First-principles data

KV4O8(PO4)·4H2O (P2/c) by r²SCAN+U => calculated density 2.68 g cm⁻³, energy above the convex hull of competing phases 60 meV per atom
spinel Y2ZnSe4 by r²SCAN+rVV10 => calculated density 5.00 g cm⁻³, E_coh per atom 4.78 eV per atom
hexagonal BaTaAg (P63/mmc) by r²SCAN => calculated density 7.47 g cm⁻³, energy above the convex hull of competing phases 1109 meV per atom, E_coh per atom 3.36 eV per atom, total density of states (TDOS) at EF 0.54 per eV per atom
tetragonal KSr2LaFe2Os2O12 (P4/mmm) by r²SCAN+U => calculated density 7.12 g cm⁻³, energy above the convex hull of competing phases 37 meV per atom
rhombohedral Co2Hf2NbN5 (R-3m) by r²SCAN => calculated density 9.31 g cm⁻³, energy above the convex hull of competing phases 173 meV per atom, E_coh per atom 6.24 eV per atom, total density of states (TDOS) at EF 0.26 per eV per atom
orthorhombic BaNiS2 (Cmcm) by r²SCAN+rVV10 => calculated density 4.59 g cm⁻³, energy above the convex hull of competing phases 34 meV per atom, E_coh per atom 4.77 eV per atom [expt.: BaNiS2 (tetragonal, P4/nmm): density 4.93 g/cm³ (single crystal, from cell volume, X-ray)]
monoclinic SrCa2In2N4 (Cm) by r²SCAN => calculated density 4.87 g cm⁻³, energy above the convex hull of competing phases 98 meV per atom, E_coh per atom 3.94 eV per atom, total density of states (TDOS) at EF 0.03 per eV per atom
monoclinic CaNi3Se4 (P2/m) by r²SCAN => calculated density 5.94 g cm⁻³, energy above the convex hull of competing phases 49 meV per atom, E_coh per atom 4.06 eV per atom
Co3O2(BO3) ludwigite by r²SCAN+U => calculated density 5.36 g cm⁻³, energy above the convex hull of competing phases 27 meV per atom
trigonal GaTiO3 (P-31m), spin-unpolarized by r²SCAN+U => calculated density 4.10 g cm⁻³
monoclinic BaSrGa2Se5 (P21/c) by r²SCAN => calculated density 4.90 g cm⁻³, energy above the convex hull of competing phases 42 meV per atom, E_coh per atom 3.95 eV per atom
TiGeMoS4 (P1) by r²SCAN+rVV10 => calculated density 4.28 g cm⁻³, energy above the convex hull of competing phases 83 meV per atom, E_coh per atom 4.89 eV per atom, total density of states (TDOS) at EF 0.20 per eV per atom